Calculated properties

## Al₅InN₆ in Cm, neutral V_{Al} defect (site 2 of 5), periodic cell with 24 atoms
GGA-PBEsol results
mean outward shift of the defect site's first shell of neighbours: 0.240 Å
largest shift of a host atom: 0.331 Å

## Cd₂MgSTe₂ in I4̄m2, neutral V_{Cd} defect, periodic cell with 30 atoms
GGA-PBE results
mean outward shift of the defect site's first shell of neighbours: -0.327 Å
largest shift of a host atom: 0.832 Å

## Bi4Te2Se in R-3m, neutral Se vacancy, 28-atom cell
PBE+D3(BJ) results
mean outward shift of the defect site's first shell of neighbours: -0.108 Å
largest shift of a host atom: 0.124 Å

## ordered Sn₀.₂Si₀.₈C in P3m1, neutral V_{Si} defect (site 1 of 4), periodic cell with 30 atoms
GGA-PBEsol results
mean outward shift of the defect site's first shell of neighbours: 0.328 Å
largest shift of a host atom: 0.381 Å

## dhcp Al in P6₃/mmc, neutral V_{Al} defect (site 2 of 2), periodic cell with 48 atoms
r²SCAN results
mean outward shift of the defect site's first shell of neighbours: -0.031 Å
largest shift of a host atom: 0.037 Å

## Ta₂Si in I4/mcm, neutral V_{Ta} defect, periodic cell with 24 atoms
r²SCAN results
mean outward shift of the defect site's first shell of neighbours: -0.021 Å
largest shift of a host atom: 0.174 Å

## ordered Sn₀.₃₇₅Si₀.₆₂₅ in R3m, neutral V_{Si} defect (site 2 of 5), periodic cell with 32 atoms
GGA-PBE results
mean outward shift of the defect site's first shell of neighbours: -0.176 Å
largest shift of a host atom: 0.189 Å

## MoHfN₂ in P6̄m2, neutral V_{N} defect (next to 2 Hf and 3 Mo), periodic cell with 32 atoms
GGA-PBEsol results
mean outward shift of the defect site's first shell of neighbours: 0.069 Å
largest shift of a host atom: 0.114 Å

## ordered PbSn₂Se₁.₅Te₁.₅ in P2/m, neutral Te_{Pb} defect (next to 2 Se and 4 Te), periodic cell with 24 atoms
GGA-PBEsol results
mean outward shift of the defect site's first shell of neighbours: 0.008 Å
largest shift of a host atom: 0.255 Å

## cubic FeS₂, neutral V_{Fe} defect, periodic cell with 24 atoms
r²SCAN results
mean outward shift of the defect site's first shell of neighbours: 0.072 Å
largest shift of a host atom: 0.074 Å

## ordered W₀.₂₅Mo₀.₇₅N in P3̄m1, neutral V_{Mo} defect (site 2 of 2), periodic cell with 32 atoms
GGA-PBE results
mean outward shift of the defect site's first shell of neighbours: 0.004 Å
largest shift of a host atom: 0.097 Å

## ordered Mo₀.₅W₀.₅S₂ in P6̄m2, neutral V_{W} defect, periodic cell with 24 atoms
PBE+D3(BJ) results
mean outward shift of the defect site's first shell of neighbours: 0.000 Å
largest shift of a host atom: 0.078 Å

## r-BN in R3m, neutral B vacancy, 32-atom cell
rev-vdW-DF2 results
mean outward shift of the defect site's first shell of neighbours: 0.069 Å
largest shift of a host atom: 0.073 Å

## MgZnO2 in P3m1, neutral Zn vacancy, under +2% of biaxial strain in the (0001) plane, 36-atom cell
GGA-PBEsol results
mean outward shift of the defect site's first shell of neighbours: 0.291 Å
largest shift of a host atom: 0.565 Å

## Al₃PAs₂ in P3m1, neutral V_{Al} defect (next to 3 As and 1 P), periodic cell with 24 atoms
GGA-PBE results
mean outward shift of the defect site's first shell of neighbours: -0.076 Å
largest shift of a host atom: 0.093 Å

## MoCr3B4 in Amm2, neutral Cr vacancy (site 2 of 2), 24-atom cell
GGA-PBEsol results
mean outward shift of the defect site's first shell of neighbours: -0.031 Å
largest shift of a host atom: 0.050 Å